Calculated properties

formula	system	theory	remark	Bader charge of the reacting In atom at the transition state [e]	Bader charge of the reacting Cl atom at the transition state [e]
otherwise clean InP(110)	reaction H2(g) + Cl* → H* + HCl(g) (exchange with a surface group; the molecule's H atom bonds to the surface group's Cl atom, and the rest of the molecule stays on the surface) at a surface In atom, a neighbouring P bears H, 1.47 nm² cell	r²SCAN+rVV10	the saddle covers only part of the step	1.07	-0.66
otherwise clean InN(11-20) surface	reaction H2(g) + Cl* → H* + HCl(g) (exchange with a surface group; the molecule's H atom bonds to the surface group's Cl atom, and the rest of the molecule stays on the surface) at a surface In atom, H on an adjacent N, 1.40 nm² surface cell	r²SCAN+rVV10	the saddle covers only part of the step	1.53	-0.67